DFT results

## alpha-Al2O3, oxygen self-interstitial paired with gallium on the aluminum site, lowest-energy structure taken separately for each charge
r²SCAN results
remark: the supercell may bias an open shell's anisotropy; not checked against measurements
lowest principal value of the force dipole tensor at defect charge q = +1, Fermi level at the top of the valence band (positive when it dilates the crystal): 13.8 eV
intermediate principal value of the elastic dipole tensor (positive = expansive) for charge state +1, Fermi level at the VBM: 16.8 eV
largest elastic dipole eigenvalue at charge +1, Fermi energy at the valence-band maximum (positive if the lattice expands): 29.2 eV

## monoclinic ZrO2, germanium on the zirconium site paired with calcium on the zirconium site, lowest-energy structure taken separately for each charge
r²SCAN results
remark: not checked against measurements
lowest principal value of the force dipole tensor at defect charge q = -2, Fermi level at the top of the valence band (positive when it dilates the crystal): -5.8 eV
intermediate principal value of the elastic dipole tensor (positive = expansive) for charge state -2, Fermi level at the VBM: 4.7 eV
largest elastic dipole eigenvalue at charge -2, Fermi energy at the valence-band maximum (positive if the lattice expands): 14.9 eV

## GaAs, tin on the gallium site paired with sulfur on the arsenic site, lowest-energy structure taken separately for each charge
HSE06 results
lowest principal elastic dipole moment at charge 0 (positive sign: defect expands the lattice): 1.0 eV
middle principal value of the elastic dipole tensor P_ij at q = 0 (positive = expands the crystal): 1.0 eV
P_1 in the 0 charge state (elastic dipole principal values ordered P_1 ≥ P_2 ≥ P_3, positive for dilatation of the crystal): 12.7 eV

## 4H-SiC, phosphorus on the carbon site paired with chlorine on the carbon site, lowest-energy structure taken separately for each charge
r²SCAN results
remark: the pair may not be bound; not checked against measurements
lowest principal value of the force dipole tensor at defect charge q = +1, Fermi level at the top of the valence band (positive when it dilates the crystal): 33.7 eV
intermediate principal value of the elastic dipole tensor (positive = expansive) for charge state +1, Fermi level at the VBM: 34.2 eV
largest elastic dipole eigenvalue at charge +1, Fermi energy at the valence-band maximum (positive if the lattice expands): 40.0 eV